A (110) surface slab of Co2Pd (film thickness ~7 Å, {100}-oriented with respect to the parent cubic axes) was studied in rVV10, where its WF equals 5.09 eV. Cl substituting for S in WMo3STe7 [Pm] (1 in 4) was studied in DFT (LDA), where its density of states within about 0.4 eV of the Fermi energy equals 0.352 states/eV per atom. Within LAK, ReWS3Se [P3m1] is found to have a spin polarization near EF of 84.83 % and a highest spin magnetic moment among all atomic sites of 1.084 μ_B. The neutral point defect Sb_Al in InAlSb2 [No. 115] (32-atom host supercell, chemical potentials taken from the elemental phases) was studied in DFT-r2SCAN, where its defect formation energy equals 1.92 eV. A neutral W-on-Ta antisite in TaWS4 [P-6m2] (24-atom cell, from the pure elements) was studied in PBE+D3(BJ), where its defect formation energy equals 0.61 eV. RhPd2 [No. 164] was studied in DFT-PBE, where its cell parameter a equals 2.765 Å, its cell parameter along the c axis equals 6.744 Å, its calculated density equals 11.74 g/cm³, its average nearest-neighbour interatomic distance equals 2.739 Å and its shortest interatomic distance equals 2.739 Å. Within revPBE, the (110) face of RuNiGe2 [No. 123] (thickness t = 6.4 Å) is found to have a density of states within about 0.2 eV of the Fermi energy of 0.612 states/eV per atom. Within MACE-MPA-0+D3(BJ) (machine-learned potential), the (11-20) surface of MgCd4Se3Te2 [R3m] (8.8 Å film) is found to have a specific surface energy of 0.38 J/m^2. Within DFT-r2SCAN, the (11-20) face of CuZn [No. 166] (thickness t = 7.9 Å) (remark: doubtful) is found to have a density of states within about 0.2 eV of the Fermi energy of 0.276 states/eV per atom. Within DFT-PBE, the (11-20) face of MgCdZnTe3 [No. 156] (thickness t = 6.8 Å) is found to have a VBM depth below vacuum of 5.39 eV. A 2D sheet of ZrTiSeS5 [No. 6] (1L) was studied in PBE+D3(BJ) (remark: doubtful), where its VBM depth below vacuum equals 5.71 eV. The (010) face of W3Mo [No. 65] (thickness t = 8.9 Å) was studied in DFT-PBE (remark: doubtful: it includes the strain energy of another functional's geometry), where its specific surface energy equals 3.19 J/m^2. The point defect Pt_Ru in TaWMoRu [No. 216] (1-in-8 replacement) was studied in DFT-PBEsol, where its density of states within about 0.4 eV of the Fermi energy equals 0.785 states/eV per atom. Within MACE-MPA-0 (machine-learned potential), CdSn3O4 [No. 38] (remark: doubtful: it includes the strain energy of another functional's geometry) is found to have a formation energy from the elements of -1.28 eV per atom. Si4SnGe3 [No. 11] was studied in GFN1-xTB (tight binding), where its energy relative to the composition-weighted average of SiSn and SiGe in their R-3m forms equals -75.30 meV/atom. Within DFT (LDA), the neutral point defect V_B in RuB2-type osmium diboride (24-atom supercell) is found to have a density of states within about 0.4 eV of the Fermi energy of 0.189 states/eV per atom.